1. Lu3Ru2Ge3 (Cmcm): r²SCAN magnetic moment 0.00 μB per atom
2. stannite Cu2CdGeSe4 (I-42m): r²SCAN magnetic moment 0.00 μB per atom
3. Fe5Pd7 (C2/m): r²SCAN magnetic moment 1.48 μB per atom
4. MnCoP (Pnma), (101) surface: r²SCAN WF 4.15 eV
5. ilmenite-type CuVO3 (R-3), temperature: 300, carriers: holes, doping: 19: r²SCAN+U AMSET hole mobility along the second-best axis at 300 K 4 cm²/Vs, fraction of hole scattering due to polar phonons in the pure crystal at 300 K 65 %, polar optical phonon scattering rate of holes in the pure crystal at 300 K 84.5 per ps, μ_h (p = 10¹⁹ cm⁻³, 300 K, AMSET) 3 cm²/Vs, σ (p = 10¹⁹ cm⁻³, 300 K, AMSET) 4 S/cm, DP constant for holes 2.4 eV
6. Mn3Fe4 (I4/mmm): r²SCAN+DMFT at 600 K with a fixed double counting DMFT luminous transmittance of a 10 nm thick metallic film 18 %, energy gap of the paramagnetic phase in the DMFT optical-response calculation 0.0 eV, ∫σ_DMFT(ω)dω/∫σ_band(ω)dω for ħω below 0.5 eV 56 %, DMFT-calculated linear absorption coefficient for 5000 nm light 33.2 per μm, DMFT-calculated reflectivity R at λ = 5000 nm 86 %, flat-surface solar absorptivity calculated by DMFT 30.4 %
7. Gd3Si2O8Br(100) (Ima2): r²SCAN valence band maximum below the vacuum level 6.02 eV
8. Sr2ErBiO6 (P21/c): r²SCAN ΔH_f -2.70 eV/atom
9. ZnSnF6 (R-3): r²SCAN ρ 4.66 g/cm³, decomposition energy (negative if stable) -78 meV atom⁻¹, cohesive energy per atom 3.90 eV/atom
10. ZnIn2Se4 (I-4): perturbation theory (r²SCAN) ε_∞ used in AMSET 6.8
11. ZrTeS (P3m1): r²SCAN+rVV10 bulk modulus 32 GPa
12. Hf2Zr3Ge4 (P21/c): r²SCAN shear modulus 71 GPa, Young's modulus 181 GPa
13. RuIr2 (P-3m1): r²SCAN shear modulus 242 GPa, Young's modulus 595 GPa
14. Y5Sb4S (I4/m): r²SCAN V/N 28.2 Å³ per atom
15. Heusler TbCu2In: r²SCAN+rVV10 hyperbolic window width ΔE 0.00 eV, C* (CIE L*C*h) 7, L* value 75, color coordinate a* -5, yellowness (b*) 4, lowest principal plasma energy 4.95 eV
16. MgGa2SiN4 (Pmn21): HSE06 calculated smallest direct band-gap energy E_g,dir 4.53 eV, calculated band gap including spin-orbit coupling 4.45 eV